| crystal | symmetry | method | remark | energy of mixing from Nb2Co2Al and Nb2Ru2Al in the Immm structure [meV/atom] |
|---|---|---|---|---|
| Nb₄Co₃RuAl₂ | No. 5 | optB88-vdW | doubtful: it includes the strain energy of another functional's geometry | -0.382 |